First-principles data

Task: estimate the HSE06 result for an Ag5Al(10-10) slab (space group P-62m) (12.8 Å thick).
Answer: calculated energy gap 0.00 eV